Computed values

Task: estimate the r2SCAN+rVV10 result for a-Al0.51Ti0.49Ox (remark: a learned potential made the glass; this method failed its lab check; its conductivities tend to be low).
Answer: Allen–Feldman thermal conductivity κAF at T = 100 K 0.539 W m⁻¹ K⁻¹, Allen–Feldman thermal conductivity κAF at T = 150 K 0.833 W m⁻¹ K⁻¹, Allen–Feldman thermal conductivity κAF at T = 200 K 1.06 W m⁻¹ K⁻¹, Allen–Feldman thermal conductivity κAF at T = 250 K 1.22 W m⁻¹ K⁻¹, Allen–Feldman thermal conductivity κAF at T = 400 K 1.49 W m⁻¹ K⁻¹ and Allen–Feldman thermal conductivity κAF at T = 500 K 1.57 W m⁻¹ K⁻¹

Task: estimate the r2SCAN+rVV10 result for amorphous Ge29As21Te42Se8 (remark: a learned potential made the glass; this method failed its lab check; its conductivities tend to be low).
Answer: Allen–Feldman thermal conductivity κAF at T = 600 K 0.137 W m⁻¹ K⁻¹

Task: estimate the r2SCAN+rVV10 result for a-Se0.56As0.21In0.17S0.06 (remark: a learned potential made the glass; this method failed its lab check; its conductivities tend to be low).
Answer: Allen–Feldman thermal conductivity κAF at T = 100 K 0.148 W m⁻¹ K⁻¹, Allen–Feldman thermal conductivity κAF at T = 150 K 0.158 W m⁻¹ K⁻¹, Allen–Feldman thermal conductivity κAF at T = 200 K 0.162 W m⁻¹ K⁻¹, Allen–Feldman thermal conductivity κAF at T = 250 K 0.164 W m⁻¹ K⁻¹, Allen–Feldman thermal conductivity κAF at T = 400 K 0.167 W m⁻¹ K⁻¹ and Allen–Feldman thermal conductivity κAF at T = 500 K 0.167 W m⁻¹ K⁻¹

Q: What does r2SCAN+rVV10 give for a-Sn0.6Mg0.24Ge0.16Ox (remark: a learned potential made the glass; this method failed its lab check; its conductivities tend to be low)?
A: The Allen–Feldman thermal conductivity κAF at T = 100 K is 0.426 W m⁻¹ K⁻¹, the Allen–Feldman thermal conductivity κAF at T = 150 K is 0.584 W m⁻¹ K⁻¹, the Allen–Feldman thermal conductivity κAF at T = 200 K is 0.693 W m⁻¹ K⁻¹, the Allen–Feldman thermal conductivity κAF at T = 250 K is 0.770 W m⁻¹ K⁻¹, the Allen–Feldman thermal conductivity κAF at T = 400 K is 0.890 W m⁻¹ K⁻¹ and the Allen–Feldman thermal conductivity κAF at T = 500 K is 0.927 W m⁻¹ K⁻¹.

Task: estimate the r2SCAN+rVV10 result for a-Ti0.75Ta0.25Ox (remark: a learned potential made the glass; this method failed its lab check; its conductivities tend to be low).
Answer: Allen–Feldman thermal conductivity κAF at T = 100 K 0.449 W m⁻¹ K⁻¹, Allen–Feldman thermal conductivity κAF at T = 150 K 0.649 W m⁻¹ K⁻¹, Allen–Feldman thermal conductivity κAF at T = 200 K 0.797 W m⁻¹ K⁻¹, Allen–Feldman thermal conductivity κAF at T = 250 K 0.906 W m⁻¹ K⁻¹, Allen–Feldman thermal conductivity κAF at T = 400 K 1.09 W m⁻¹ K⁻¹ and Allen–Feldman thermal conductivity κAF at T = 500 K 1.15 W m⁻¹ K⁻¹

Q: What does r2SCAN+rVV10 give for a-Zn0.29Sn0.28Zr0.22Al0.21Ox (remark: a learned potential made the glass; this method failed its lab check; its conductivities tend to be low)?
A: The Allen–Feldman thermal conductivity κAF at T = 100 K is 0.438 W m⁻¹ K⁻¹, the Allen–Feldman thermal conductivity κAF at T = 150 K is 0.603 W m⁻¹ K⁻¹, the Allen–Feldman thermal conductivity κAF at T = 200 K is 0.723 W m⁻¹ K⁻¹, the Allen–Feldman thermal conductivity κAF at T = 250 K is 0.808 W m⁻¹ K⁻¹, the Allen–Feldman thermal conductivity κAF at T = 400 K is 0.944 W m⁻¹ K⁻¹ and the Allen–Feldman thermal conductivity κAF at T = 500 K is 0.986 W m⁻¹ K⁻¹.

Q: What does r2SCAN+rVV10 give for a-S0.76As0.24 (remark: a learned potential made the glass; this method failed its lab check; its conductivities tend to be low)?
A: The Allen–Feldman thermal conductivity κAF at T = 100 K is 0.146 W m⁻¹ K⁻¹, the Allen–Feldman thermal conductivity κAF at T = 150 K is 0.157 W m⁻¹ K⁻¹, the Allen–Feldman thermal conductivity κAF at T = 200 K is 0.163 W m⁻¹ K⁻¹, the Allen–Feldman thermal conductivity κAF at T = 250 K is 0.166 W m⁻¹ K⁻¹, the Allen–Feldman thermal conductivity κAF at T = 400 K is 0.169 W m⁻¹ K⁻¹ and the Allen–Feldman thermal conductivity κAF at T = 500 K is 0.170 W m⁻¹ K⁻¹.

Q: What does r2SCAN+rVV10 give for a-Se0.65Te0.22Ge0.13 (remark: a learned potential made the glass; this method failed its lab check; its conductivities tend to be low)?
A: The Allen–Feldman thermal conductivity κAF at T = 600 K is 0.123 W m⁻¹ K⁻¹.

Task: estimate the r2SCAN+rVV10 result for amorphous Ti52Ga48 oxide (remark: a learned potential made the glass; this method failed its lab check; its conductivities tend to be low).
Answer: Allen–Feldman thermal conductivity κAF at T = 600 K 1.21 W m⁻¹ K⁻¹

Q: What does r2SCAN+rVV10 give for a-Ta0.64Si0.3Te0.06Ox (remark: a learned potential made the glass; this method failed its lab check; its conductivities tend to be low)?
A: The Allen–Feldman thermal conductivity κAF at T = 100 K is 0.325 W m⁻¹ K⁻¹, the Allen–Feldman thermal conductivity κAF at T = 150 K is 0.429 W m⁻¹ K⁻¹, the Allen–Feldman thermal conductivity κAF at T = 200 K is 0.504 W m⁻¹ K⁻¹, the Allen–Feldman thermal conductivity κAF at T = 250 K is 0.559 W m⁻¹ K⁻¹, the Allen–Feldman thermal conductivity κAF at T = 400 K is 0.661 W m⁻¹ K⁻¹ and the Allen–Feldman thermal conductivity κAF at T = 500 K is 0.697 W m⁻¹ K⁻¹.

Q: What does r2SCAN+rVV10 give for amorphous Si61Li25B14 oxide (remark: a learned potential made the glass; this method failed its lab check; its conductivities tend to be low)?
A: The Allen–Feldman thermal conductivity κAF at T = 600 K is 1.11 W m⁻¹ K⁻¹.

Task: estimate the r2SCAN+rVV10 result for amorphous Al50Si50 oxynitride with 8% N (remark: a learned potential made the glass; this method failed its lab check; its conductivities tend to be low).
Answer: Allen–Feldman thermal conductivity κAF at T = 100 K 0.489 W m⁻¹ K⁻¹, Allen–Feldman thermal conductivity κAF at T = 150 K 0.724 W m⁻¹ K⁻¹, Allen–Feldman thermal conductivity κAF at T = 200 K 0.897 W m⁻¹ K⁻¹, Allen–Feldman thermal conductivity κAF at T = 250 K 1.02 W m⁻¹ K⁻¹, Allen–Feldman thermal conductivity κAF at T = 400 K 1.24 W m⁻¹ K⁻¹ and Allen–Feldman thermal conductivity κAF at T = 500 K 1.32 W m⁻¹ K⁻¹

Q: What does r2SCAN+rVV10 give for amorphous aluminum silicon oxynitride (Al0.62Si0.38O0.676N0.676) (remark: a learned potential made the glass; this method failed its lab check; its conductivities tend to be low)?
A: The Allen–Feldman thermal conductivity κAF at T = 600 K is 1.74 W m⁻¹ K⁻¹.

Q: What does r2SCAN+rVV10 give for amorphous Hf67Sr33 oxide (remark: a learned potential made the glass; this method failed its lab check; its conductivities tend to be low)?
A: The Allen–Feldman thermal conductivity κAF at T = 600 K is 0.811 W m⁻¹ K⁻¹.

Q: What does r2SCAN+rVV10 give for a-In0.5Si0.3W0.2Ox (remark: a learned potential made the glass; this method failed its lab check; its conductivities tend to be low)?
A: The Allen–Feldman thermal conductivity κAF at T = 100 K is 0.347 W m⁻¹ K⁻¹, the Allen–Feldman thermal conductivity κAF at T = 150 K is 0.439 W m⁻¹ K⁻¹, the Allen–Feldman thermal conductivity κAF at T = 200 K is 0.500 W m⁻¹ K⁻¹, the Allen–Feldman thermal conductivity κAF at T = 250 K is 0.542 W m⁻¹ K⁻¹, the Allen–Feldman thermal conductivity κAF at T = 400 K is 0.614 W m⁻¹ K⁻¹ and the Allen–Feldman thermal conductivity κAF at T = 500 K is 0.639 W m⁻¹ K⁻¹.

Task: estimate the r2SCAN+rVV10 result for amorphous Si14Ge5Se81 (remark: a learned potential made the glass; this method failed its lab check; its conductivities tend to be low).
Answer: Allen–Feldman thermal conductivity κAF at T = 100 K 0.112 W m⁻¹ K⁻¹, Allen–Feldman thermal conductivity κAF at T = 150 K 0.118 W m⁻¹ K⁻¹, Allen–Feldman thermal conductivity κAF at T = 200 K 0.121 W m⁻¹ K⁻¹, Allen–Feldman thermal conductivity κAF at T = 250 K 0.123 W m⁻¹ K⁻¹, Allen–Feldman thermal conductivity κAF at T = 400 K 0.125 W m⁻¹ K⁻¹ and Allen–Feldman thermal conductivity κAF at T = 500 K 0.126 W m⁻¹ K⁻¹

Task: estimate the r2SCAN+rVV10 result for amorphous Si39Te61 (remark: a learned potential made the glass; this method failed its lab check; its conductivities tend to be low).
Answer: Allen–Feldman thermal conductivity κAF at T = 600 K 0.135 W m⁻¹ K⁻¹

Q: What does r2SCAN+rVV10 give for a-AlLaOx (Al:La = 53:47) (remark: a learned potential made the glass; this method failed its lab check; its conductivities tend to be low)?
A: The Allen–Feldman thermal conductivity κAF at T = 600 K is 0.909 W m⁻¹ K⁻¹.

Task: estimate the r2SCAN+rVV10 result for amorphous silicon aluminum zirconium oxynitride (Si0.56Al0.22Zr0.22O1.328N0.375) (remark: a learned potential made the glass; this method failed its lab check; its conductivities tend to be low).
Answer: Allen–Feldman thermal conductivity κAF at T = 600 K 1.13 W m⁻¹ K⁻¹

Q: What does r2SCAN+rVV10 give for amorphous Ge39As29Te32 (remark: a learned potential made the glass; this method failed its lab check; its conductivities tend to be low)?
A: The Allen–Feldman thermal conductivity κAF at T = 100 K is 0.157 W m⁻¹ K⁻¹, the Allen–Feldman thermal conductivity κAF at T = 150 K is 0.166 W m⁻¹ K⁻¹, the Allen–Feldman thermal conductivity κAF at T = 200 K is 0.170 W m⁻¹ K⁻¹, the Allen–Feldman thermal conductivity κAF at T = 250 K is 0.172 W m⁻¹ K⁻¹, the Allen–Feldman thermal conductivity κAF at T = 400 K is 0.174 W m⁻¹ K⁻¹ and the Allen–Feldman thermal conductivity κAF at T = 500 K is 0.174 W m⁻¹ K⁻¹.

Task: estimate the r2SCAN+rVV10 result for a-As0.31Se0.29Te0.23Ge0.17 (remark: a learned potential made the glass; this method failed its lab check; its conductivities tend to be low).
Answer: Allen–Feldman thermal conductivity κAF at T = 100 K 0.123 W m⁻¹ K⁻¹, Allen–Feldman thermal conductivity κAF at T = 150 K 0.129 W m⁻¹ K⁻¹, Allen–Feldman thermal conductivity κAF at T = 200 K 0.132 W m⁻¹ K⁻¹, Allen–Feldman thermal conductivity κAF at T = 250 K 0.133 W m⁻¹ K⁻¹, Allen–Feldman thermal conductivity κAF at T = 400 K 0.135 W m⁻¹ K⁻¹ and Allen–Feldman thermal conductivity κAF at T = 500 K 0.135 W m⁻¹ K⁻¹

Q: What does r2SCAN+rVV10 give for a-Sn0.56Hf0.23Al0.21Ox (remark: a learned potential made the glass; this method failed its lab check; its conductivities tend to be low)?
A: The Allen–Feldman thermal conductivity κAF at T = 100 K is 0.402 W m⁻¹ K⁻¹, the Allen–Feldman thermal conductivity κAF at T = 150 K is 0.551 W m⁻¹ K⁻¹, the Allen–Feldman thermal conductivity κAF at T = 200 K is 0.662 W m⁻¹ K⁻¹, the Allen–Feldman thermal conductivity κAF at T = 250 K is 0.742 W m⁻¹ K⁻¹, the Allen–Feldman thermal conductivity κAF at T = 400 K is 0.873 W m⁻¹ K⁻¹ and the Allen–Feldman thermal conductivity κAF at T = 500 K is 0.914 W m⁻¹ K⁻¹.

Task: estimate the r2SCAN+rVV10 result for amorphous hafnium scandium aluminum oxynitride (Hf0.55Sc0.25Al0.2O0.71N0.71) (remark: a learned potential made the glass; this method failed its lab check; its conductivities tend to be low).
Answer: Allen–Feldman thermal conductivity κAF at T = 100 K 0.369 W m⁻¹ K⁻¹, Allen–Feldman thermal conductivity κAF at T = 150 K 0.517 W m⁻¹ K⁻¹, Allen–Feldman thermal conductivity κAF at T = 200 K 0.634 W m⁻¹ K⁻¹, Allen–Feldman thermal conductivity κAF at T = 250 K 0.722 W m⁻¹ K⁻¹, Allen–Feldman thermal conductivity κAF at T = 400 K 0.868 W m⁻¹ K⁻¹ and Allen–Feldman thermal conductivity κAF at T = 500 K 0.914 W m⁻¹ K⁻¹

Q: What does r2SCAN+rVV10 give for a-As0.38Ge0.31Se0.31 (remark: a learned potential made the glass; this method failed its lab check; its conductivities tend to be low)?
A: The Allen–Feldman thermal conductivity κAF at T = 100 K is 0.166 W m⁻¹ K⁻¹, the Allen–Feldman thermal conductivity κAF at T = 150 K is 0.178 W m⁻¹ K⁻¹, the Allen–Feldman thermal conductivity κAF at T = 200 K is 0.184 W m⁻¹ K⁻¹, the Allen–Feldman thermal conductivity κAF at T = 250 K is 0.186 W m⁻¹ K⁻¹, the Allen–Feldman thermal conductivity κAF at T = 400 K is 0.189 W m⁻¹ K⁻¹ and the Allen–Feldman thermal conductivity κAF at T = 500 K is 0.190 W m⁻¹ K⁻¹.

Task: estimate the r2SCAN+rVV10 result for a-La0.61Si0.22Al0.11Zr0.06Ox (remark: a learned potential made the glass; this method failed its lab check; its conductivities tend to be low).
Answer: Allen–Feldman thermal conductivity κAF at T = 600 K 0.770 W m⁻¹ K⁻¹

Q: What does r2SCAN+rVV10 give for a-In0.62Ge0.18Sn0.13Zn0.07Ox (remark: a learned potential made the glass; this method failed its lab check; its conductivities tend to be low)?
A: The Allen–Feldman thermal conductivity κAF at T = 600 K is 0.826 W m⁻¹ K⁻¹.

Q: What does r2SCAN+rVV10 give for amorphous Al36Ge30Zr19La15 oxide (remark: a learned potential made the glass; this method failed its lab check; its conductivities tend to be low)?
A: The Allen–Feldman thermal conductivity κAF at T = 600 K is 1.00 W m⁻¹ K⁻¹.

Task: estimate the r2SCAN+rVV10 result for a-Ta0.83Bi0.17Ox (remark: a learned potential made the glass; this method failed its lab check; its conductivities tend to be low).
Answer: Allen–Feldman thermal conductivity κAF at T = 600 K 0.746 W m⁻¹ K⁻¹

Task: estimate the r2SCAN+rVV10 result for amorphous silicon strontium oxynitride (Si0.7Sr0.3O0.42N0.853) (remark: a learned potential made the glass; this method failed its lab check; its conductivities tend to be low).
Answer: Allen–Feldman thermal conductivity κAF at T = 600 K 0.911 W m⁻¹ K⁻¹

Q: What does r2SCAN+rVV10 give for amorphous Zr45Sr33Al17La5 oxynitride with 38% N (remark: a learned potential made the glass; this method failed its lab check; its conductivities tend to be low)?
A: The Allen–Feldman thermal conductivity κAF at T = 100 K is 0.404 W m⁻¹ K⁻¹, the Allen–Feldman thermal conductivity κAF at T = 150 K is 0.532 W m⁻¹ K⁻¹, the Allen–Feldman thermal conductivity κAF at T = 200 K is 0.621 W m⁻¹ K⁻¹, the Allen–Feldman thermal conductivity κAF at T = 250 K is 0.683 W m⁻¹ K⁻¹, the Allen–Feldman thermal conductivity κAF at T = 400 K is 0.782 W m⁻¹ K⁻¹ and the Allen–Feldman thermal conductivity κAF at T = 500 K is 0.812 W m⁻¹ K⁻¹.

Task: estimate the r2SCAN+rVV10 result for amorphous silicon calcium oxynitride (Si0.69Ca0.31O0.676N0.676) (remark: a learned potential made the glass; this method failed its lab check; its conductivities tend to be low).
Answer: Allen–Feldman thermal conductivity κAF at T = 600 K 1.17 W m⁻¹ K⁻¹

Q: What does r2SCAN+rVV10 give for a-Sn0.51Ga0.39Zn0.1Ox (remark: a learned potential made the glass; this method failed its lab check; its conductivities tend to be low)?
A: The Allen–Feldman thermal conductivity κAF at T = 600 K is 0.944 W m⁻¹ K⁻¹.